Simulation summary

Mg replacing Ti at the (131) twin boundary of C54-type TiSi2, 1.37 nm⁻² solute, setting a < b < c; DFT-r2SCAN (remark: not checked against measurements); energy of segregation from the same kind of site in bulk TiSi2 to the most stable site (negative if bound) -0.50 eV